First-principles data

Crystal & Symmetry & Case & Theory & Remark & Result \\
\hline
SrZrNb2O8 & C2 & - & MACE-MPA-0 (machine-learned potential) & - & energy of formation -3.0 eV/atom \\
(101)-oriented BaMn$_{2}$As$_{2}$ surface & I4/mmm, tetragonal & 11.2 Å film & AM05 & not the ground state & net moment 1.0 μB/atom \\